First-principles data

HSE06 predicts that the (Ge_Al + V_Al) complex in w-AlN (charge +1, spin 3/2, about Cs symmetry, nucleus: Al with 4 N at 1.87 to 1.90 Å, 4.61 Å from the atom with the most spin) (remark: the isotropic part lacks core polarization) has an aluminum-27 A-tensor principal value closest to zero of -8.78 MHz, an aluminum-27 A-tensor principal value ranked second by magnitude of -9.72 MHz and an aluminum-27 A-tensor principal value with the largest magnitude of -9.74 MHz.
HSE06 gives the (Hf_Al + Si_Al) complex in theta-Al2O3 (charge +1, spin 1/2, on the Al site with 4 O at a mean 1.77 Å and the Al site with 6 O at a mean 1.93 Å, about Cs symmetry, nucleus: Al with 4 O at 1.76 to 1.79 Å, 2.99 Å from the atom with the most spin, mean of 2 alike) (remark: this charge is never the stable one; the isotropic part lacks core polarization) an aluminum-27 A-tensor principal value closest to zero of 5.78 MHz, an aluminum-27 A-tensor principal value ranked second by magnitude of 6.63 MHz and an aluminum-27 A-tensor principal value with the largest magnitude of 22.8 MHz.